crystal; symmetry; case; theory; result
CdHgSeTe; Pm; -1.6% uniaxial strain parallel to [001]; HSE06 hybrid DFT; "computed direct band gap 0.469 eV; E(ε) − E(0) 1.186 meV per atom; stress along the uniaxial loading direction (positive for tension) -0.747 GPa"
NaPbTeF; P4/nmm; at 6 gigapascals; r2SCAN meta-GGA; computed bandgap energy 1.4 eV